First-principles data

(100) surface of β-ZrF₄ with one ZrF₄ unit added, reaction ZrH* + F* + H2(g) → ZrH2* + HF(g) at the added Zr atom (originally bonded to 6 F), 1.54 nm² cell | rev-vdW-DF2//r²SCAN+rVV10 (remark: not checked against measurements) | ΔE of ligand uptake: 1.85 eV
m-ZrO₂(1̄11) fluorinated to 18.0 F per nm², reaction Zr* + F* + Htfac(g) → Zr(tfac)* + HF(g) (tfac = trifluoroacetylacetonate) at a top Zr atom (originally bonded to 6 F; already out on the surface, 6.4 Å from its lattice site), in a rebuilt form of the surface, 1.33 nm² cell | r²SCAN+rVV10 (remark: not checked against measurements; the surface has many rebuilt forms, and lower ones may exist; the surface is metastable, as it has a lower form) | ΔE of ligand uptake: -0.99 eV
GaF₃(011̄2) with an extra GaF₃ formula unit, reaction GaBr2* + F* + HBr(g) → GaBr3* + HF(g) at the added Ga atom (originally bonded to 6 F), 2.01 nm² cell | rev-vdW-DF2//r²SCAN+rVV10 (remark: not checked against measurements; a state may be metastable) | ΔE of ligand uptake: -0.24 eV
α-AlF3(01-12) at its sixfold site, reaction AlBr2* + F* + SiBr4(g) → AlBr3* + SiFBr3(g) at a top Al atom (originally bonded to 6 F), 1.92 nm² cell | rev-vdW-DF2//r²SCAN+rVV10 (remark: not checked against measurements; a state may be metastable) | ΔE of ligand uptake: 1.20 eV